Calculated properties

H4MnO2Br2 (C2/m), +3% strain along [010], no Poisson relaxation by DFT (PBEsol) (remark: not the ground state; doubtful) -> directional harmonic mean hole mass ⟨1/m_h*⟩⁻¹ 1.819 mₑ
Sc4Co7Ge6 (Im-3m), -0.8% [111] uniaxial strain by PET-OMAD-S (machine-learned potential) -> energy relative to the unstrained structure 0.688 meV atom⁻¹, uniaxial normal stress (compression negative) -2.024 GPa